Calculated properties

tetragonal Mn2AuGe (P4/mmm) by PBEsol+DMFT → largest lasting magnetic moment of any d shell in the paramagnetic regime 3.612 Bohr magnetons, max. d-shell μ_inst 3.745 Bohr magnetons
tetragonal RhAl7 (P4/mmm) by PBEsol+DMFT → largest lasting magnetic moment of any d shell in the paramagnetic regime 0.032 Bohr magnetons, max. d-shell μ_inst 1.122 Bohr magnetons, quasi-particle mass in units of the bare band mass 1.014
tetragonal SrCo2Ge2 (I4/mmm), lattice parameters set to SrRu2Ge2 values by PBEsol+DMFT → largest lasting magnetic moment of any d shell in the paramagnetic regime 0.400 Bohr magnetons, max. d-shell μ_inst 1.434 Bohr magnetons, quasi-particle mass in units of the bare band mass 1.654
triclinic CoSnCl5F (P1) by PBEsol+DMFT → largest lasting magnetic moment of any d shell in the paramagnetic regime 2.851 Bohr magnetons, max. d-shell μ_inst 2.883 Bohr magnetons
orthorhombic FeRuAl4 (Cmmm) by PBEsol+DMFT → largest lasting magnetic moment of any d shell in the paramagnetic regime 0.127 Bohr magnetons, max. d-shell μ_inst 1.603 Bohr magnetons, quasi-particle mass in units of the bare band mass 1.276
orthorhombic La2Co5PtAl4 (Cmmm) by PBEsol+DMFT → largest lasting magnetic moment of any d shell in the paramagnetic regime 0.339 Bohr magnetons, max. d-shell μ_inst 1.441 Bohr magnetons, quasi-particle mass in units of the bare band mass 1.554
cubic MnCd3Te4 (P-43m) by PBEsol+DMFT (remark: not the ground state) → largest lasting magnetic moment of any d shell in the paramagnetic regime 4.831 Bohr magnetons, max. d-shell μ_inst 4.849 Bohr magnetons
rhombohedral MnO (manganese(II) oxide) (R3m), lattice parameters set to CoO values by PBEsol+DMFT → largest lasting magnetic moment of any d shell in the paramagnetic regime 4.677 Bohr magnetons, max. d-shell μ_inst 4.711 Bohr magnetons
cubic Mn3Al (Fm-3m) by PBEsol+DMFT (remark: not the ground state) → largest lasting magnetic moment of any d shell in the paramagnetic regime 2.870 Bohr magnetons, max. d-shell μ_inst 3.232 Bohr magnetons
orthorhombic NiSi2P3 (Imm2) by PBEsol+DMFT → largest lasting magnetic moment of any d shell in the paramagnetic regime 0.096 Bohr magnetons, max. d-shell μ_inst 0.983 Bohr magnetons, quasi-particle mass in units of the bare band mass 1.253
tetragonal TiCo2Pt (P4/mmm), (001)-plane biaxial strain: -2.25% by PBEsol+DMFT → largest lasting magnetic moment of any d shell in the paramagnetic regime 0.450 Bohr magnetons, max. d-shell μ_inst 1.594 Bohr magnetons, quasi-particle mass in units of the bare band mass 1.754
Lu2TaNbO8 (I-4) by PBEsol+DMFT → largest lasting magnetic moment of any d shell in the paramagnetic regime 0.026 Bohr magnetons, max. d-shell μ_inst 1.378 Bohr magnetons
WNi2Cu (P4/mmm) by PBEsol+DMFT → largest lasting magnetic moment of any d shell in the paramagnetic regime 0.053 Bohr magnetons, max. d-shell μ_inst 1.022 Bohr magnetons, quasi-particle mass in units of the bare band mass 1.256
cubic MoGe (P213) by PBEsol+DMFT → largest lasting magnetic moment of any d shell in the paramagnetic regime 0.159 Bohr magnetons, max. d-shell μ_inst 1.765 Bohr magnetons, quasi-particle mass in units of the bare band mass 1.138
trigonal Rh3P3I5F (P31m) by PBEsol+DMFT → largest lasting magnetic moment of any d shell in the paramagnetic regime 0.000 Bohr magnetons, max. d-shell μ_inst 1.171 Bohr magnetons
tetragonal HfAl2Mn3 (P4/mmm) by PBEsol+DMFT → largest lasting magnetic moment of any d shell in the paramagnetic regime 2.835 Bohr magnetons, max. d-shell μ_inst 3.144 Bohr magnetons
hexagonal MnAu5 (P-62m) by PBEsol+DMFT → largest lasting magnetic moment of any d shell in the paramagnetic regime 3.947 Bohr magnetons, max. d-shell μ_inst 4.023 Bohr magnetons
cubic LiNbOsSn (F-43m) by PBEsol+DMFT → largest lasting magnetic moment of any d shell in the paramagnetic regime 0.035 Bohr magnetons, max. d-shell μ_inst 1.695 Bohr magnetons
tetragonal NiAu2Zn (I-4m2) by PBEsol+DMFT → largest lasting magnetic moment of any d shell in the paramagnetic regime 0.163 Bohr magnetons, max. d-shell μ_inst 0.964 Bohr magnetons, quasi-particle mass in units of the bare band mass 1.514
Co4Ni (Immm), +2.4% biaxial strain in the (100) plane, other dimensions held by PBEsol+DMFT → largest lasting magnetic moment of any d shell in the paramagnetic regime 1.075 Bohr magnetons, max. d-shell μ_inst 1.707 Bohr magnetons, quasi-particle mass in units of the bare band mass 2.763
Mn2CoAl (F-43m), -3% biaxial strain in the (110) plane by PBEsol+DMFT → largest lasting magnetic moment of any d shell in the paramagnetic regime 2.879 Bohr magnetons, max. d-shell μ_inst 3.211 Bohr magnetons
tetragonal PdPt3 (I4/mmm), lattice parameters set to PdCu3 values by PBEsol+DMFT → largest lasting magnetic moment of any d shell in the paramagnetic regime 0.051 Bohr magnetons, max. d-shell μ_inst 0.762 Bohr magnetons, quasi-particle mass in units of the bare band mass 1.015
tetragonal TaVIr6Al4 (I4/mmm) by PBEsol+DMFT → largest lasting magnetic moment of any d shell in the paramagnetic regime 0.579 Bohr magnetons, max. d-shell μ_inst 1.958 Bohr magnetons, quasi-particle mass in units of the bare band mass 1.286
tetragonal LaNi2P2 (I4/mmm), under 6 GPa by PBEsol+DMFT → largest lasting magnetic moment of any d shell in the paramagnetic regime 0.029 Bohr magnetons, max. d-shell μ_inst 0.977 Bohr magnetons, quasi-particle mass in units of the bare band mass 1.165